{"formula": "Na2WCl6", "sg": "P-31c", "xc": "r2SCAN+rVV10", "remark": "the magnetic order is undecided", "net magnetic moment μ [μ_B/atom]": 0.2}
{"formula": "Tl3SbS3", "sg": "R3m", "xc": "r2SCANh", "computed minimum direct band gap [eV]": 2.29, "computed band gap including spin-orbit coupling [eV]": 2.05, "D_calc [g/cm³]": 6.74, "ΔE vs. competing phases [meV/atom]": -11, "experiment": "band gap = 1.48 eV (direct)"}
{"formula": "RbK2SmV2O8", "sg": "P-3m1", "xc": "r2SCAN+rVV10", "remark": "4f moments left out", "net magnetic moment μ [μ_B/atom]": 0.0}
{"formula": "SrMn(PO4)2", "sg": "P-3", "xc": "r2SCAN+U", "remark": "the magnetic order is undecided", "largest atom-resolved magnetic moment [μ_B]": 2.60, "magnetic polarization J [T]": 0.25, "energetic preference for ferromagnetism over the lowest-lying alternative ordering [meV per magnetic atom]": 0.0}